crystal & symmetry & theory & remark & result \\
\hline
orthorhombic CrMnBO₄ & Pnma & r2SCAN+U & the magnetic order is undecided & highest magnetic moment on any atom 4.17 μB; magnetisation μ_0M 0.00 T; lowest energy among non-FM spin configurations, referenced to FM -45.9 meV per magnetic atom \\
rhombohedral Gd₂Sr₂O₅ & R3m & r²SCAN & - & highest magnetic moment on any atom 6.88 μB; magnetisation μ_0M 0.00 T; lowest energy among non-FM spin configurations, referenced to FM -2 meV per magnetic atom \\
monoclinic PdNbS₃ & Pm & r2SCAN+rVV10 & the magnetic order is undecided & highest magnetic moment on any atom 0.45 μB; magnetisation μ_0M 0.01 T; abs(P(E_F)) 13 %; lowest energy among non-FM spin configurations, referenced to FM -3 meV per magnetic atom \\
cubic VOs₂Ge & Fm-3m & r²SCAN & - & highest magnetic moment on any atom 1.00 μB; magnetisation μ_0M 0.22 T; abs(P(E_F)) 97 %; lowest energy among non-FM spin configurations, referenced to FM 12 meV per magnetic atom \\
orthorhombic VSr₃O₅ & Imma & r2SCAN+U & the magnetic order is undecided & highest magnetic moment on any atom 0.73 μB; magnetisation μ_0M 0.08 T; lowest energy among non-FM spin configurations, referenced to FM 0.0 meV per magnetic atom \\
rhombohedral LiO₂ & R-3m & r2SCAN+rVV10 & the magnetic order is undecided & highest magnetic moment on any atom 0.33 μB; magnetisation μ_0M 0.00 T; abs(P(E_F)) 0.00 %; lowest energy among non-FM spin configurations, referenced to FM -3 meV per magnetic atom \\
hexagonal Fe₃Sb & P6₃/mmc & r²SCAN & - & highest magnetic moment on any atom 2.78 μB; magnetisation μ_0M 1.65 T; abs(P(E_F)) 34 %; lowest energy among non-FM spin configurations, referenced to FM 46 meV per magnetic atom \\
monoclinic AlTi₃P₄ & Pm & r2SCAN+rVV10 & - & highest magnetic moment on any atom 0.42 μB; magnetisation μ_0M 0.01 T; abs(P(E_F)) 4 %; lowest energy among non-FM spin configurations, referenced to FM 14 meV per magnetic atom \\